According to HSE06 with r2SCAN's spin-orbit shift, a PtTe2/MoSeTe van der Waals heterostructure has a calculated band gap of MoSeTe of 1.592 eV and a calculated band gap of PtTe2 of 0.646 eV.